LiBaLaTeO6 (R3) by r2SCAN+rVV10 → density 6.54 g/cm³, energy above competing phases 0 meV/atom, cohesive energy 5.35 eV/atom
TiVN2 (R-3m) by r2SCAN meta-GGA → volume 9 Å³ per atom
Ba3Sn3N4 (C2), no spin by r2SCAN meta-GGA → volume 24 Å³ per atom
Cu2GeMoO6 (P-1) by r2SCAN meta-GGA → volume 12 Å³ per atom
Be3WN4 (P63mc) by AFQMC on cohesion (against r2SCAN) → correction by AFQMC to the cohesive energy 0.00 eV per atom
Be3B2C (Pnma), element: B by r2SCAN-L → mean shielding of ¹¹B 158.5 ppm, spread of ¹¹B's shielding between its sites 65.3 ppm
Ti4C3N (R-3m) by r2SCAN meta-GGA → magnetic moment 0.0 μB per atom
Na4Li7Cu3SnTe9 (C222_1) by r2SCAN meta-GGA → bulk modulus 27 GPa